tetragonal La₂YSb₃O₈I₂ (space group I4mm, No. 107) | DFT-HSE06 | mixing energy relative to LaY₂O₄I and LaSb₂O₄I in the P4/mmm structure -31.51 meV atom⁻¹